Simulation summary

r2SCAN+rVV10 run on Bi2ZrSnS6 (space group R-3m, #166) finished: calculated energy gap = 0.00 eV
r2SCAN+U run on Mn2WO5 (space group P-1, #2) finished: calculated energy gap = 2.38 eV